DFT results

Pt4Pd5Zn4 in I4/m was studied in GGA-PBEsol, where its heat of formation equals -0.38 eV per atom.

V2WMo2 in #166 was studied in MS-B86bl (remark: doubtful: it includes the strain energy of another functional's geometry), where its heat of formation equals -0.13 eV per atom.

Within PET-OMat-S (machine-learned potential), VRh2 in Pnma is found to have a heat of formation of -0.38 eV per atom.

Ba6PtAs2 in #12 was studied in HSE (remark: doubtful: it includes the strain energy of another functional's geometry), where its heat of formation equals -0.91 eV per atom.

TlCrOsO6 in #149 was studied in HSE (remark: doubtful: it includes the strain energy of another functional's geometry), where its heat of formation equals -1.07 eV per atom.

Within DFT-LDA, Rh5Al in #65 (remark: doubtful: it includes the strain energy of another functional's geometry) is found to have a heat of formation of -0.29 eV per atom.

Within BLYP+D3, CdHg2Se3 in #9 (remark: doubtful: it includes the strain energy of another functional's geometry) is found to have a heat of formation of -0.43 eV per atom.

Within mBEEF, Au3Sn2Bi2 in #12 (remark: doubtful: it includes the strain energy of another functional's geometry) is found to have a heat of formation of -0.19 eV per atom.